Calculated properties

O_i in a TaN(001)/a-HfO2/TaN(001) stack with 4.8 extra O atoms/nm², 1.9 Å from the outermost electrode layer at interface 2, areal density 8.0×10¹³ cm⁻² / HSE06 (remark: one site in one model; includes a wider rearrangement of the stack; only its sign was checked against measurements) / change in n-type Schottky barrier height, ΔSBH_n (positive with rising EWF): 0.15 eV
ordered Hf0.5Zr0.5O2 [Pc, no. 7], C_O, polar orthorhombic phase, Hf and Zr in alternate (001) planes, charge +3, spin 1/2, on the O site with 2 Hf and 2 Zr at a mean 2.19 Å, about C1 symmetry, nucleus: Hf with 6 O at 2.03 to 2.29 Å and 1 C at 2.26 Å, 2.26 Å from the atom with the most spin / HSE06 / ∫(ρ↑ − ρ↓) dV over the atom's Voronoi cell: 0.075 electrons / N_s↑ − N_s↓ in the atom's PAW sphere: 0.001 electrons / p-orbital spin population in the atom's PAW sphere: 0.006 electrons / d-orbital spin population in the atom's PAW sphere: 0.065 electrons